DFT results

According to r²SCAN, NaCN2H (sodium hydrogen cyanamide) (Pbcm) has an elastic constant (C11) of 44.9 GPa, an elastic constant (C12) of 23.3 GPa, an elastic constant (C13) of 11.3 GPa, an elastic constant (C22) of 91.7 GPa, an elastic constant (C23) of 21.9 GPa and an elastic constant (C33) of 49.0 GPa. At the HSE level, KCeGeS4 (P21) shows a theoretical band gap of 3.24 eV. According to r²SCAN, LaPdGeSi2 (I4mm) has an interband ε2 (0.5 eV) of 45, an interband ε2 (0.75 eV) of 38, an interband ε2 (1 eV) of 28, an interband ε2 (1.25 eV) of 27, an interband ε2 (1.5 eV) of 26 and an interband ε2 (2 eV) of 26. According to r²SCAN+rVV10, CeTbSe2S (Cmcm) has an electrons per atom (filled shells, Ce 5d) of 1.7, an electrons per atom (filled shells, Ce 4f) of 1.2, a band centre from the valence band top (filled shells, Ce 4f) of -0.33 eV, an electrons per atom (filled shells, Tb 5d) of 1.8, an electrons per atom (filled shells, Se 4p) of 4.6 and a band centre from the valence band top (filled shells, Se 4p) of -2.81 eV. According to r²SCAN, Rb2K2IrO4 (C2/m) has a distance to the next valence band of its spin of 0.47 eV. According to r²SCAN, HfFe4Ir (F-43m) has an electrons per atom (filled shells, Hf 5d) of 3.2, a band centre from the Fermi level (filled shells, Hf 5d) of -2.90 eV, an electrons per atom (filled shells, Fe 3d) of 6.7, a band centre from the Fermi level (filled shells, Fe 3d) of -2.72 eV, an electrons per atom (filled shells, Ir 5d) of 8.0 and a band centre from the Fermi level (filled shells, Ir 5d) of -3.09 eV. At the r²SCAN+rVV10 level, ScTi2Te4 (C2/m) shows a volume of 26.2 Å³/atom. According to r²SCAN+U, La15Ni8O32 (Cm) has a magnetisation of 0.20 T and a spin polarisation at Fermi level of 100 %. At the r²SCAN level, Pb2V2O7 (P21/c) shows an energy above hull of 0.0 meV/atom, a cohesive energy of 5.36 eV/atom, a density of 6.32 g/cm³ and a formation energy with spin-orbit coupling of -2.130 eV/atom. In the lab, Pb2V2O7 (P21/c) shows a density of 6.49 g/cm³ (chervetite) and a formation enthalpy of -2133 kJ/mol (298 K). According to r²SCAN, Cs2AcPu3O12 (C2/m) has an energy of formation of -2.75 eV/atom. According to r²SCAN, Ba4Pd5As5 (Cmcm) has a states at the Fermi level per eV per atom of its element (Ba 5d) of 0.24, a states at the Fermi level per eV per atom of its element (Pd 4d) of 0.28, a states at the Fermi level per eV per atom of its element (As 4s) of 0.014 and a states at the Fermi level per eV per atom of its element (As 4p) of 0.48. According to r²SCAN+rVV10, the 193Ir Mössbauer spectrum of Sr8IrAu2 (C2/m) has an isomer shift against Ir metal (Ir) of 2.66 mm/s. At the r²SCAN+U level, CsTl2FeF6 (P21/c) shows a volume of 19.8 Å³/atom. At the r²SCAN+rVV10 level, C20H10Cl2N2O2 (dichloroquinacridone) (P-1) shows a hole mass (at 8° from [1−11]) of 16 m_e, a hole mass (at 29° from the normal to the bc plane) of 30 m_e and a hole mass (at 23° from [1−10]) of 48 m_e. According to r²SCAN+rVV10, Sr2RhIrSi2 (P-4m2) has a permittivity at 633 nm (ε1) of -2.1 and a permittivity at 633 nm (ε2) of 11. At the r²SCAN+U+rVV10 level, K2MnBr6 (P21/c) shows a net moment of 0.33 μB/atom. According to r²SCAN, Hg7P6Br4 (P21/c) has an elastic constant (C44) of 18.1 GPa, an elastic constant (C55) of 19.0 GPa, an elastic constant (C66) of 20.9 GPa, an elastic constant (C15) of 4.9 GPa, an elastic constant (C25) of 4.0 GPa and an elastic constant (C35) of -4.1 GPa. According to r²SCAN, La3Mg3Co2 (C2/m) has an energy of formation of -0.01 eV/atom. At the r²SCAN+rVV10 level, C11H9ClN4OS2 (P-1) shows an energy of formation of -0.01 eV/atom. According to r²SCAN, TiSi2O6 (Pbca) has an electrons per atom (filled shells, Ti 3d) of 2.0, a band centre from the valence band top (filled shells, Ti 3d) of -2.93 eV, an electrons per atom (filled shells, Si 3p) of 0.9, a band centre from the valence band top (filled shells, Si 3p) of -4.14 eV, an electrons per atom (filled shells, O 2p) of 5.1 and a band centre from the valence band top (filled shells, O 2p) of -2.39 eV. According to r²SCAN+rVV10, HgPdS2 (C2/c) has a hole density of states mass of 2.4 m_e, an effective density of valence states at 300 K of 9.2e+19 per cm³ and a distance to the next valence band of 0.07 eV. According to r²SCAN, Sc4Ge2C (I4/mmm) has a plasma frequency of 1.29 eV, a rms Fermi velocity of 3.87 ×10⁵ m/s, a resistivity times mean free path of 126 ×10⁻¹⁶ Ω m², a lowest plasma frequency of 1.18 eV, a highest plasma frequency of 1.47 eV and a resistivity times mean free path along best axis of 110 ×10⁻¹⁶ Ω m². According to r²SCAN, Ni4PdZn5 (P4/mmm) has a volume of 12.0 Å³/atom. At the r²SCAN level, La3Co2Si2N3 (I4/mmm) shows an energy of formation of -1.21 eV/atom. At the r²SCAN level, Li4BaAg2 (P42/mnm) shows a resistivity times mean free path along worst axis of 18.1 ×10⁻¹⁶ Ω m². At the r²SCAN level, Cu6PS5Br (R3c) shows an electron density of states mass of 0.56 m_e, an effective density of conduction states at 300 K of 1e+19 per cm³, a distance to the next conduction band of 0.57 eV, a hole mass of 1.1 m_e, a hole density of states mass of 2.0 m_e and an effective density of valence states at 300 K of 7.3e+19 per cm³. According to HSE, C12H14CoN4O5Se2 (P-1) has a theoretical band gap of 2.29 eV. At the r²SCAN level, CaCuAuP (P4/nmm) shows an interband ε2 (3 eV) of 8.0 and an interband ε2 (5 eV) of 6.2. According to r²SCAN, W2AlB2 (P4/mbm) has a mean Bader basin volume (W) of 15.2 Å³, a mean Bader basin volume (Al) of 4.1 Å³ and a mean Bader basin volume (B) of 9.9 Å³. At the r²SCAN+rVV10 level, Ba2RhInN (P4/mmm) shows a volume of 26.4 Å³/atom. According to r²SCAN+rVV10, Ag2InSe2S (Cc) (remark: metallic, and in good metals electrons carry most of the heat) has a bulk over shear modulus of 7.00, a longitudinal sound speed of 3.50 km/s, a transverse sound speed of 1.21 km/s, a mean sound speed of 1.38 km/s, a Debye temperature of 139 K and a minimum lattice thermal conductivity of 0.38 W/(m K). At the r²SCAN level, Ba3TmRu2O9 (P63/mmc) shows a nearest neighbours (Ru–O) of 1.93 Å, a nearest neighbours (Tm–O) of 2.18 Å and a nearest neighbours (Ba–O) of 2.86 Å.